Simulation summary

r2SCAN meta-GGA run on self-trapped-hole peroxide state (q = +2) in low-density amorphous InGaZnO4 (ρ = 5.53 g/cm³), on atoms up to a few Å from a valence-band-edge O atom initially bound to Ga at 1.83 Å and to Zn at 1.90 and 1.91 Å, Fermi energy at the conduction band edge, with respect to the perfect film (remark: a learned potential made the glass; not checked against measurements, and a related check on crystals missed; one site in one model; the holes would rather be in the valence band) finished: E_form, charge state +2 = 3.58 eV
optB88-vdW//r2SCAN+rVV10 run on amorphous SiO2 with 4.1 OH per nm², carrying the product of O-H* + WF6 → O-WF5* + HF, reaction WF5* + H2 → WHF4* + HF, 1.45 nm² cell (remark: not checked against measurements; one patch of a glass that a learned potential made; the reference surface relaxed to a lower form; the slab has a lower form) finished: transition-state energy relative to the adsorbed state = 1.75 eV, apparent barrier (transition state vs. separated reactants) = 1.67 eV, reaction energy to the adsorbed products, relative to the separated reactants = 1.31 eV, reaction energy from the separated reactants to the separated products = 1.54 eV, energy of the separated products relative to the separated reactants, with surface annealing = 1.46 eV, energy of desorption of the volatile product = 0.23 eV